Q: What does MACE-MPA-0 (machine-learned potential) give for Co1 K5 O2 Se1 in #123?
A: The elastic constant C44 is 4.18 GPa, the Poisson's ratio (Hill average) is 0.314, the longitudinal speed of sound in a polycrystal is 3.611 km/s, the transverse speed of sound in a polycrystal is 1.881 km/s and the elastic Debye temperature is 206.7 K.

Q: What does DFT-PBEsol give for As1 C4 Hf5 in #71?
A: The bulk modulus is 211 GPa.